Calculated properties

Formula; Case; Functional; Remark; C 1s BE (vs. E_vac of the adsorbate-free surface, one-point calibration to experiment) [eV]
dried amorphous SiO2, with strained, exposed Si and 1.4 free OH per nm²; "C atom (in C7H6O; bonded to H and 2 C; one of 5 alike) of reacted benzaldehyde (inserted into a surface Si-O bond), coverage 0.69 per nm²"; r²SCAN ΔSCF on r²SCAN+rVV10 geometries; "its lab check passed, but had no case like this; one small patch, and a learned potential made the glass; the surface is metastable, as it has a lower form; other products may be lower"; 289.76